DFT-PBEsol predicts that KCuCdS2 in Cmme has a formation energy of -0.68 eV/atom. DFT-r2SCAN gives ZnAl2SnAs4 in I-42m a formation energy of -0.44 eV/atom. DFT-PBEsol predicts that tantalum diarsenide (TaAs2) in P4/nmm has a formation energy of -0.28 eV/atom. PET-OMAD-S (machine-learned potential) gives CaAu2GaAl in I-4m2 a formation energy of -0.60 eV/atom. DFT-r2SCAN predicts that ScInN2 in Pmmn has a formation energy of -1.05 eV/atom. DFT (LDA) gives LiScI4 in P2/m a formation energy of -1.59 eV/atom. DFT-r2SCAN predicts that In3Ga3PAs5 in Pmm2 has a formation energy of -0.40 eV/atom. MS2 gives InNbO4 in F-43m (remark: doubtful: it includes the strain energy of another functional's geometry) a formation energy of -2.09 eV/atom. DFT (LDA) predicts that CsRbHOCl in P1 (remark: doubtful: it includes the strain energy of another functional's geometry) has a formation energy of -1.72 eV/atom. HSE06+D3(BJ) gives HfZr2S2Se2Te2 in Cm a formation energy of -1.46 eV/atom. PET-OMat-S (machine-learned potential) predicts that boron arsenide (BAs) in Fm-3m has a formation energy of 0.90 eV/atom. r²SCAN+rVV10 predicts that Cu3NiAl8 in Pm-3m has a formation energy of -0.27 eV/atom. PET-MAD-S 1.6 (machine-learned potential) predicts that RbAgZrF6 in P312 has a formation energy of -3.21 eV/atom. DFT-PBEsol gives V6GaSb in Pm-3 a formation energy of -0.21 eV/atom. WC gives RbNaAg2Se2Te4 in C2 (remark: doubtful: it includes the strain energy of another functional's geometry) a formation energy of -0.28 eV/atom. DFT-PBEsol gives Sr2YAuO6 in Fm-3m a formation energy of -2.14 eV/atom.